DFT results

CsPbI2Br perovskite in P4/mmm, #123 by PBE -> electron effective mass 0.18 m_0
In6TeSSe4 in Cm, sheet, 2 layers by r2SCAN+D4 -> electron effective mass 0.18 m_0
TaNbAs2O10 in P4mm, #99 by PBE -> electron effective mass 0.51 m_0
Li4Zn4AsP3 in P-43m, #215 by WC -> electron effective mass 0.24 m_0
3R-WS2 in R3m, sheet, 2 layers by PBE+rVV10L -> electron effective mass 0.30 m_0
Zn2HfSnO6 in R3, #146 by PBEsol -> electron effective mass 0.29 m_0
Na2Cd3Se3S in R3m, #160 by PBEsol -> electron effective mass 0.12 m_0
Sc2AlInN4 in Pmm2 by LAK -> electron effective mass 0.59 m_0